Task: estimate the MGGAC result for Al2Au2S3Se (C2).
Answer: hole mass (harmonic mean over directions) 0.777 m_e

Task: estimate the r²SCAN result for In3Cd3P3SeS2 (Cm).
Answer: hole mass (harmonic mean over directions) 0.202 m_e, highest zone-centre vibration of the computed cell 347.1 cm⁻¹ and energy of mixing from CdInPS and CdInPSe in the R3m structure -0.076 meV/atom

Task: estimate the TASK result for RbCsS (R-3m) (remark: doubtful).
Answer: hole mass (harmonic mean over directions) 3.219 m_e

Task: estimate the GGA-PBEsol result for SnTi2Sr3O9 (P-3m1) (remark: doubtful).
Answer: hole mass (harmonic mean over directions) 1.089 m_e

Q: What does r²SCAN give for B4N3P (Pm)?
A: The hole mass (harmonic mean over directions) is 0.299 m_e.

Q: What does r²SCAN give for Al4SiO8 (C2/m)?
A: The hole mass (harmonic mean over directions) is 5.904 m_e.

Q: What does GGA-PBEsol give for Zn5SSe3Te (R3m)?
A: The hole mass (harmonic mean over directions) is 0.248 m_e, the shear modulus (Hill average) is 28.44 GPa, the Young's modulus (Hill average) is 74.17 GPa, the elastic constant C11 is 107.6 GPa and the elastic constant C12 is 43.11 GPa.

Q: What does LDA give for InCdPSe (R3m)?
A: The hole mass (harmonic mean over directions) is 0.104 m_e, the shear modulus (Hill average) is 24.47 GPa, the Young's modulus (Hill average) is 65.23 GPa, the elastic constant C11 is 103.2 GPa and the elastic constant C12 is 47.04 GPa.